Formula  Space group  System  Method  Remark  Result
HfZrW<sub>2</sub>C<sub>2</sub>  P3m1  2/2 SL  PET-MAD-S 1.6 (machine-learned potential)  -  formation energy from the elements -0.45 eV atom⁻¹
InSn  P4/mmm  1/1 SL  r2SCAN  -  average DOS within approximately ±0.4 eV of the Fermi level 0.487 states/eV per atom; polarization-averaged intraband plasma energy 10.10 eV; basal-plane Drude plasma energy ħω_p 10.30 eV; c-axis Drude plasma frequency 9.697 eV; direction-averaged resistivity scaling figure of merit (ρ<sub>0λ</sub>) 7.211 10⁻¹⁶ Ω m²; in-plane ρ<sub>0</sub> × λ (⊥ c) 7.002 10⁻¹⁶ Ω m²
Ag<sub>3</sub>Au<sub>3</sub>In<sub>2</sub>  P-6m2  -  PBEsol  -  formation energy from the elements -0.12 eV atom⁻¹
Fe2Rh2N  P4/mmm  -  PBE  -  formation energy from the elements 0.05 eV atom⁻¹
AgCu3Ni2Al2  Pmm2  -  SevenNet-l3i5 (machine-learned potential)  -  elastic Debye temperature θ<sub>D</sub> 316.1 K
CrMoNi<sub>6</sub>  P2<sub>1</sub>/m  2/2 SL  AM05  not the ground state  total magnetic moment per atom 0.00 Bohr magnetons per atom
Li<sub>2</sub>VS<sub>2</sub>  Fmm2  -  SevenNet-l3i5 (machine-learned potential)  -  mean atomic volume 17.8 Å³/atom
tungsten diselenide  -  isolated sheet, bilayer, one layer rotated by 180°, Se directly above W  rev-vdW-DF2  -  calculated band gap E<sub>g</sub> 1.35 eV
Sb<sub>2</sub>SeTe<sub>2</sub>  -  isolated sheet, bilayer, one layer rotated by 180°, Se directly above Te  HSE06@PBE  -  calculated band gap E<sub>g</sub> 0.68 eV
ordered CsI<sub>0.5</sub>Br<sub>0.5</sub>  P4/mmm  1/1 SL  PBEsol  -  mass per unit volume 4.622 g/cm3; mean nearest-neighbour (NN) spacing 3.806 Å; lattice parameter along the a axis 6.211 Å; lattice parameter c 4.401 Å; average distance from I to its 8 nearest neighbors 3.806 Å; average distance from Br to its 8 nearest neighbors 3.806 Å
ZrSnS<sub>3</sub>Te  P2  2/2 SL  GLLB-SC  doubtful  harmonic average of the effective mass of holes over crystal directions 3.290 m_0
SrCd<sub>2</sub>As<sub>2</sub>  P-3m1  -  MACE-MPA-0 (machine-learned potential)  -  formation energy from the elements -0.64 eV atom⁻¹
TiWV<sub>2</sub>O<sub>8</sub>  P2  1/1 SL  WC  doubtful: it includes the strain energy of another functional's geometry  formation energy from the elements -2.47 eV atom⁻¹
SrPd<sub>2</sub>AsSb  I4mm  -  MACE-MPA-0 (machine-learned potential)  -  mean atomic volume 22.3 Å³/atom
TiGaAl<sub>2</sub>Sb<sub>2</sub>As<sub>2</sub>  P-4m2  2/2 SL  r2SCAN  -  total magnetic moment per atom 0.12 Bohr magnetons per atom
GeSSe  -  isolated sheet, 2L, parallel, top-layer S over bottom-layer Se  LDA  -  calculated band gap E<sub>g</sub> 0.00 eV